DFT results

sodium lutetium sulfide (Na2LuS2) in P-3m1, no. 164 / r²SCAN / transparency bandwidth above the lowest plasmon energy: 2.04 eV / hyperbolic bandwidth: 1.00 eV / C*ab: 14 / CIE L*: 39 / red–green coordinate a*: 1 / b* component in CIE L*a*b* color space: -14
lithium zirconium nitride (Li2Zr3N4) in R-3m, no. 166 / r²SCAN / transparency bandwidth above the lowest plasmon energy: 0.24 eV / hyperbolic bandwidth: 0.96 eV / C*ab: 50 / CIE L*: 85 / red–green coordinate a*: 10 / b* component in CIE L*a*b* color space: 49